DFT results

formula; symmetry; functional; remark; average electron effective mass [mₑ]
CaFr2Cl4; No. 139; MS0; -; 0.41
aluminum orthoarsenate (AlAsO4); No. 65; PBEsol; -; 0.30
ordered IrSbTe0.25Se0.75; No. 146; r²SCAN; doubtful; 0.45
BSiAsN4; No. 146; WC; -; 0.90
BaCsAs; No. 129; HLE16; doubtful; 1.22
ordered Ba0.2Sr0.4Ca0.4Te; No. 12; r²SCAN; doubtful; 0.37
Ca3BSbO3; P63/mmc; r2SCAN+D4; -; 0.71
SnSrAu2Cl6; No. 148; r²SCAN; -; 0.64
Fr2Ag2TiTe4; C222; PBEsol; -; 0.78
ordered W0.5Mo0.5SeS; No. 1; GFN1-xTB (tight binding); doubtful: it relaxed to a cell whose proportions differ from the given one's by over 8%; 1.03
MgCd2Zn3Te6; P3m1; HSE06; -; 0.12
Zn3Sn3Te5Se; No. 8; vdW-DF2; -; 0.18